Computed values

copper (Cu) [Fm-3m], point defect Pᵢ, most stable site, P taken from P2 gas
functional: r2SCAN+rVV10 on rescaled r2SCAN geometries
remark: not checked against measurements
E_sol (no ZPE): 1.41 eV
E_sol incl. r2SCAN ZPE: 1.45 eV

Rh(acac)(CO)2 adsorbed on Rh(111) precovered with 10.2 Si per nm², 1.57 nm² cell, acac: acetylacetonate
functional: rev-vdW-DF2
d_min(Rh–Si), adsorbate Rh to surface Si: 2.38 Å
d_min(O–Si), adsorbate O to surface Si: 1.67 Å
longest intra-adsorbate C-C bond length: 1.50 Å
longest C-O bond length in the adsorbate: 1.34 Å
Rh-O bond length of the adsorbed species: 2.26 Å
longest Rh-C bond length in the adsorbate: 1.95 Å